First-principles data

r2SCAN+rVV10 gives a neutral As atom on N's site in clean AlN(10-10) (1.23 nm² cell) (remark: this method missed its lab check; includes a rearrangement of the surface) a ΔE_seg(L6→L3), negative for favourable segregation of -0.55 eV.